DFT results

crystal & space group & functional & electron effective mass [electron masses] \\
\hline
CsNaGe2 & P21/c & DFT (r2SCAN) & 0.52 \\
CeCoCr2O8 & Cm & r2SCAN+U & 5.60 \\
TmMgInBr$_6$ & P$\bar{3}$1c, trigonal & r2SCAN+rVV10 & 0.99 \\
monoclinic RhCs2Cl4F2 & C2/m & r2SCAN+rVV10 & 14.00 \\
BaCa$_2$ZnS$_4$ & Cmcm, orthorhombic & DFT (r2SCAN) & 0.46 \\
SrCa$_2$ZnO$_4$ & Cmcm, orthorhombic & DFT (r2SCAN) & 0.43 \\
NaTlO & Pmmn, orthorhombic & r2SCAN+rVV10 & 0.64 \\
C22H24O2 & P-1 & r2SCAN+rVV10 & 5.40 \\
Cs$_2$Ca$_3$(SO$_4$)$_4$ & P2$_1$/c, monoclinic & DFT (r2SCAN) & 0.55 \\
Ge$_3$Sb$_4$O$_{12}$ & I$\bar{4}$3d, cubic & DFT (r2SCAN) & 1.50 \\
Ba3ZnRu2O9 & P-3m1 & DFT (r2SCAN) & 3.00 \\
LaAu(CO$_3$)$_2$ & C2/c, monoclinic & DFT (r2SCAN) & 1.30 \\
Cu2Mn2O7 & C2/c & r2SCAN+U & 1.30 \\
C$_3$H$_{10}$Cd$_2$N$_2$Se$_2$ & Cmc2$_1$, orthorhombic & r2SCAN+rVV10 & 0.55 \\
TlPdPaSe$_3$ & Cmcm, orthorhombic & r2SCAN+rVV10 & 11.00 \\
Tm2CuB4O10 & P21/c & DFT (r2SCAN) & 16.00 \\
(Cl$_3$)(AsF$_6$) & P2$_1$/c, monoclinic & r2SCAN+rVV10 & 29.00 \\
InGaS3 & P61 & DFT (r2SCAN) & 0.27 \\
Li8P2S & Immm & DFT (r2SCAN) & 0.47 \\
Cs2Mn(SeO4)2·6H2O & P21/c & r2SCAN+U & 0.60 \\
C$_{11}$H$_{13}$NO$_3$S & P$\bar{1}$, triclinic & r2SCAN+rVV10 & 8.50 \\
C$_9$H$_{16}$O$_3$ & P2$_1$, monoclinic & r2SCAN+rVV10 & 4.00 \\
SrCeAs$_2$ & P6$_3$/mmc, hexagonal & r2SCAN+rVV10 & 27.00 \\
AcAlIrO$_6$ & P312, trigonal & DFT (r2SCAN) & 5.60 \\
MgZnSeS & P3m1, trigonal & DFT (r2SCAN) & 0.19 \\
RbMg3CdSb3 & Pmm2 & r2SCAN+rVV10 & 0.31 \\
AcCd$_3$P$_3$ & P6$_3$/mmc, hexagonal & r2SCAN+rVV10 & 0.55 \\
LiCa$_2$NpN$_4$ & I4/mmm, tetragonal & DFT (r2SCAN) & 6.50 \\
Ba$_2$InGaS$_5$ & Cmc2$_1$, orthorhombic & r2SCAN+rVV10 & 0.55 \\
CsHgScF$_6$ & P312, trigonal & DFT (r2SCAN) & 1.00 \\
K$_2$CoO$_2$ & P2$_1$/c, monoclinic & r2SCAN+U & 0.77 \\
PbYInCl$_6$ & P$\bar{3}$1c, trigonal & r2SCAN+rVV10 & 1.70 \\